Simulation summary

| Formula | Symmetry | Functional | Absorption edge at α = 10 μm⁻¹ [eV] | Power reflection coefficient at 589 nm [%] | Refractive index at 589 nm | Optical extinction coefficient at a wavelength of 589 nm | Refractive index at 193 nm | Optical extinction coefficient at a wavelength of 193 nm |
|---|---|---|---|---|---|---|---|---|
| Sn4MgZnO6 | Pm | DFT (PBEsol) | 1.521 | 28.34 | 2.945 | 0.935 | 1.644 | 1.107 |
| BaIn2O4 | P21/m | DSH | 5.707 | 8.809 | 1.844 | 0.000 | 2.205 | 0.300 |
| YInCu2Sn2S6 | C2 | hybrid DFT (HSE06) | 2.373 | 31.29 | 3.531 | 0.156 | 2.183 | 2.059 |
| CsRbI2Cl12 | R-3m | DFT (r2SCAN) | 2.477 | 21.55 | 2.733 | 0.000 | 0.855 | 0.000 |